DFT results

Q: What does HSE06 ΔSCF on r2SCAN+rVV10 geometries give for a C atom (in a molecule with no bond to the surface; bonded to 2 H, C and Ga; one of 3 alike) of intact adsorbed GaEt3 on amorphous SiO$_{2}$ surface at a coverage of 4.1 OH per nm² (areal coverage of 0.69 per square nanometer) (remark: not checked against measurements; one small patch, and a learned potential made the glass; the surface is metastable, as it has a lower form)?
A: The core-level C 1s binding-energy shift (relative to C bonded to 2 H, C and Ga in gaseous GaEt3) is -1.31 eV.

Q: What does HSE06 ΔSCF on r2SCAN+rVV10 geometries give for a C atom (in C3H8Si; bonded to 2 H and Si, and to Si of the surface) of reacted SiMe3Cl (split into C3H8Si (on N and Si), H (on N) and Cl (on Si)) on clean β-Si$_{3}$N$_{4}$(0001) surface (areal coverage of 0.67 per square nanometer) (remark: not checked against measurements; the surface is metastable, as it has a lower form; other products may be lower)?
A: The C 1s binding energy shift relative to C bonded to 3 H and one Si in gas-phase SiMe3Cl is -1.32 eV.